Simulation summary

Compound  Space group  Case  Method  Remark  Result
HfO2  Pca2_1  Si–Si defect pair (Si_Hf–Si_Hf)  PBE0  the host may rearrange around Si_Hf–Si_Hf(+2)  pair binding energy (Si_Hf⁺¹ + Si_Hf⁺¹ ⇌ (Si_Hf-Si_Hf)⁺², positive means attraction) 0.75 eV
quartz (SiO2)  P3_221  F–vacancy defect pair (F_O–V_Si)  hybrid DFT (HSE06)  -  pair binding energy (Fermi level at the valence band maximum, positive means attraction) 3.02 eV; pair binding energy (Fermi level in the middle of the gap, positive means attraction) 4.52 eV
diamond cubic Si  -  Au–S defect pair (Au_Si–S_Si)  hybrid DFT (HSE06)  -  pair binding energy (Fermi level at the valence band maximum, positive means attraction) 1.08 eV; pair binding energy (Fermi level in the middle of the gap, positive means attraction) 1.85 eV; pair binding energy (Fermi level at the conduction band minimum, positive means attraction) 1.89 eV; pair binding energy (neutral defects, positive means attraction) 2.18 eV
sapphire (Al2O3)  -  F–H defect pair (F_O–H_i)  hybrid DFT (HSE06)  a lower state of F_O–H_i(+3) may be missing  pair binding energy (F_O⁺¹ + H_i⁺¹ + h⁺ ⇌ (F_O-H_i)⁺³, positive means attraction) -0.01 eV
cubic Y2O3  Ia-3  Ge on Y's site next to interstitial O  hybrid DFT (HSE06)  Ge_Y–O_i(-1) is lower with its parts further apart  pair binding energy (Ge_Y⁺¹ + O_i⁻² ⇌ (Ge_Y-O_i)⁻¹, positive means attraction) 0.44 eV
monoclinic ZrO2  P2_1/c  Ca–Cl defect pair (Ca_Zr–Cl_O)  PBE0  -  pair binding energy (Ca_Zr⁻² + Cl_O⁺¹ ⇌ (Ca_Zr-Cl_O)⁻¹, positive means attraction) 0.95 eV; pair binding energy (Ca_Zr⁻² + Cl_O⁰ ⇌ (Ca_Zr-Cl_O)⁻², positive means attraction) 0.76 eV
cubic ZnSe  -  Li–N defect pair (Li_Zn–N_Se)  hybrid DFT (HSE06)  -  pair binding energy (Li_Zn⁻¹ + N_Se⁻¹ + h⁺ ⇌ (Li_Zn-N_Se)⁻¹, positive means attraction) 0.38 eV; pair binding energy (Li_Zn⁻¹ + N_Se⁻¹ ⇌ (Li_Zn-N_Se)⁻², positive means attraction) -0.62 eV
wurtzite GaN  P63mc  C on Ga's site next to a vacancy of N  hybrid DFT (HSE06)  C_Ga–v_N can rearrange into a lower defect  pair binding energy (Fermi level at the valence band maximum, positive means attraction) 1.01 eV; pair binding energy (Fermi level in the middle of the gap, positive means attraction) 1.06 eV; pair binding energy (Fermi level at the conduction band minimum, positive means attraction) 1.85 eV; pair binding energy (neutral defects, positive means attraction) 1.85 eV